Q: What does HSE06 give for aluminum-site scandium in ordered In0.125Al0.875N (Cm, No. 8) (ordered-alloy cell, site 2a, N coordination number 4, mean interatomic distance to these N atoms 1.91 Å)?
A: The nearest-neighbour distance dNN of Sc (neighbour: N), charge 0 is 2.04 Å and the displacement of Sc from the lattice site in charge state 0 is 0.04 Å.

Task: estimate the HSE06 result for yttrium-site scandium in Al3YN4 (Cm, No. 8) (atomically ordered alloy) (remark: this charge state isn't settled).
Answer: nearest-neighbour distance dNN of Sc (neighbour: N), charge +1 2.00 Å, displacement of Sc from the lattice site in charge state +1 0.04 Å, nearest-neighbour distance dNN of Sc (neighbour: N), charge 0 2.00 Å and displacement of Sc from the lattice site in charge state 0 0.01 Å